When a slab model of the monoclinic Hf0.5Zr0.5O2 (100) surface (P21/c, free-standing, 6 cation layers) (ordering: alternating Hf/Zr planes, in-plane lattice: relaxed, areas: as cut, adsorbates: none) is calculated with r²SCAN+rVV10 (remark: not checked against measurements), the lower principal in-plane strain from the bulk's lattice (positive if tensile) is -0.50 %, the higher principal in-plane strain from the bulk's lattice (positive if tensile) is 0.48 % and the energy gained by relaxing the in-plane lattice is 1.0 meV per cation.
We ran r²SCAN+rVV10 on a substrate-free HfO2 film 2 cation layers thick, cut parallel to the (101) plane of the tetragonal P42/nmc crystal (indices referred to a 3.6 × 3.6 × 5.2 Å cell, in-plane lattice parameters optimized, as-cut areas used, clean surfaces) (remark: not checked against measurements; the film left that phase as it relaxed, and what it became depends on the search) and found that its lower principal in-plane strain from the bulk's lattice (positive if tensile) is -6.68 %, its higher principal in-plane strain from the bulk's lattice (positive if tensile) is -5.30 % and its energy gained by relaxing the in-plane lattice is 281.7 meV per cation.
When a free-standing (111) film of 5 cation layers cut from cubic (Fm-3m) ZrO2 (in-plane lattice relaxed, with areas as cut, bare, held to its symmetry) is calculated with r²SCAN+rVV10 (remark: not checked against measurements; keeps its phase only while its symmetry is held), the lower principal in-plane strain from the bulk's lattice (positive if tensile) is -2.25 %, the higher principal in-plane strain from the bulk's lattice (positive if tensile) is -2.25 % and the energy gained by relaxing the in-plane lattice is 36.0 meV per cation.